{"formula": "SrNiTeO6(11-20) surface", "sg": "P312", "case": "7.5 Å thick", "xc": "r2SCAN", "remark": "doubtful: the cells may be in different spin or electronic states, so their differences needn't come from the stated change", "ionization potential [eV]": 6.3}
{"formula": "Ta3Te2", "sg": "I4/mmm", "xc": "HSE06+D3(BJ)", "remark": "doubtful: it includes the strain energy of another functional's geometry", "formation energy [eV per atom]": -0.3}
{"formula": "B6P5N", "sg": "P-62m", "xc": "vdW-DF", "hole mass (harmonic mean over directions) [m_e]": 0.241}
{"formula": "YScCu2O2Se2", "sg": "P4mm", "case": "neutral Se vacancy (site 1 of 2), 32-atom cell, from the pure elements", "xc": "LDA", "remark": "doubtful: it includes the strain energy of another functional's geometry", "formation energy [eV]": 2.6}